DFT results

transition-state theory on r2SCAN+rVV10 (no better than guessing on published processes) run on bare TiN(100) vs. amorphous SiO2 (4.1 OH nm⁻²), initial uptake of tricarbonyl(trimethylenemethane)ruthenium after the inhibitor N,N-dimethylaniline (100 Pa; a layer with a one-molecule gap in each cell wherever it stays), precursor partial pressure 10 Pa (remark: this method missed its lab check on sticking probabilities; first steps on ideal surfaces, not a film's selectivity; one patch of a glass that a learned potential made; the limits are for a further step that takes 1 s or no time; the reference surface relaxed to a lower form; the slab has a lower form; this approach missed its lab check on selectivity) finished: lower bound on log10 of the TiN(100):SiO2 uptake-rate ratio at 250 °C = 3.7, lower bound on log10 of the TiN(100):SiO2 uptake-rate ratio at 350 °C = -2.2, upper bound on log10(r_TiN(100)/r_SiO2) at 250 °C = 8.7, upper bound on log10(r_TiN(100)/r_SiO2) at 350 °C = 9.4